DFT results

| Compound | Symmetry | Case | Theory | Average DOS within approximately ±0.2 eV of the Fermi level [states/eV per atom] |
|---|---|---|---|---|
| orthorhombic Cu2In | Cmcm, No. 63 | under an applied pressure of 4 GPa | r²SCAN | 0.264 |